Simulation summary

Q: What does ωB97M-V with measured sublimation enthalpies and rev-vdW-DF2's formation energy of the solid give for the reaction Cu(hfac)(cod)(g) + 3 Al(CH3)3(g) → CuAl2(s) + Al(hfac)(CH3)2(g) + cod(g) + 7/8 CH3CCH(g) + 35/8 CH4(g) (cod: 1,5-cyclooctadiene, hfac: hexafluoroacetylacetonate) (remark: this method missed its lab check)?
A: The enthalpy of reaction at 298 K is -2.52 eV.

Task: estimate the ωB97M(2) with measured sublimation enthalpies result for the reaction MoCp2Cl2(g) + CH3OH(g) → Mo(s) + 2 CpH(g) + CO(g) + 2 HCl(g) (remark: the same calculation in ωB97M-V missed its lab check).
Answer: enthalpy of reaction at 298 K 2.19 eV

Q: What does CCSD(T) with measured sublimation enthalpies and rev-vdW-DF2's formation energy of the solid give for the overall reaction MoI₄(g) + 12 SiH₂Cl₂(g) = MoSi₂(s) + 8 SiHCl₃(g) + 2 SiI₂(g) + 8 H₂(g)?
A: The enthalpy of reaction at 298 K is -1.92 eV.

Q: What does ωB97M-V with measured sublimation enthalpies give for the reaction WH2Cp2(g) + 4/17 (CH3)3CNH2(g) → W(s) + 62/17 CH3CCH(g) + 2/17 N2(g) (remark: this method missed its lab check)?
A: The enthalpy of reaction at 298 K is 4.40 eV.

Q: What does CCSD(T) with measured sublimation enthalpies give for the reaction Ru(cymene)(chd)(g) + 5 CH3CH(CH3)OH(g) → Ru(s) + 5 CH3C(CH3)O(g) + 8 C2H4(g) (chd: 1,3-cyclohexadiene, cymene: p-cymene)?
A: The enthalpy of reaction at 298 K is 6.08 eV.

Task: estimate the ωB97M(2) with measured sublimation enthalpies result for the reaction NiCp2(g) + 5 H2(g) → Ni(s) + 5 C2H4(g) (remark: the same calculation in ωB97M-V missed its lab check).
Answer: enthalpy of reaction at 298 K 0.11 eV

Task: estimate the ωB97M(2) with measured sublimation enthalpies and rev-vdW-DF2's formation energy of the solid result for the reaction TiI4(g) + 3/2 Si3H8(g) → TiSi2(s) + SiI4(g) + 3 H2(g) + 3/2 SiH4(g) (remark: the same calculation in ωB97M-V missed its lab check).
Answer: enthalpy of reaction at 298 K -1.00 eV

Q: What does ωB97M-V with measured sublimation enthalpies and rev-vdW-DF2's formation energy of the solid give for the reaction Ti(C6H6)2(g) + 3/2 SiH3Cl(g) → TiSi(s) + 2 C6H6(g) + 1/2 SiHCl3(g) + 2 H2(g) (remark: this method missed its lab check)?
A: The enthalpy of reaction at 298 K is -2.61 eV.

Task: estimate the ωB97M-V with measured sublimation enthalpies result for the reaction Ir(MeCp)(chd)(g) + 27/2 O2(g) → Ir(s) + 12 CO2(g) + 9/2 H2(g) + 3 H2O(g) (chd: 1,3-cyclohexadiene) (remark: this method missed its lab check).
Answer: enthalpy of reaction at 298 K -57.29 eV

Task: estimate the CCSD(T) with measured sublimation enthalpies and rev-vdW-DF2's formation energy of the solid result for the reaction Sc(Me-amd)Cp2(g) + 5/2 [AlI3]2(g) + 6 H2(g) → Al3Sc(s) + 2 AlCp(g) + CH3NCCH2(g) + HCN(g) + 15 HI(g) (Me-amd: N,N'-dimethylacetamidinate).
Answer: enthalpy of reaction at 298 K 24.15 eV

Q: What does ωB97M-V with measured sublimation enthalpies and rev-vdW-DF2's formation energy of the solid give for the reaction 3 Al(CH3CH(CH2)CH3)3(g) + Ni(EtCp)2(g) → NiAl3(s) + 2 cyclo[C(CHCH3)CHCHCHCH](g) + 9 CH3C(CH2)CH3(g) + 11/2 H2(g) (remark: this method missed its lab check)?
A: The enthalpy of reaction at 298 K is 6.19 eV.

Task: estimate the CCSD(T) with measured sublimation enthalpies and rev-vdW-DF2's formation energy of the solid result for the reaction 1/2 [ScI3]2(g) + 4 SiHCl3(g) → ScSi(s) + 3 SiCl3I(g) + 1/2 H2(g) + 3 HCl(g).
Answer: enthalpy of reaction at 298 K 3.79 eV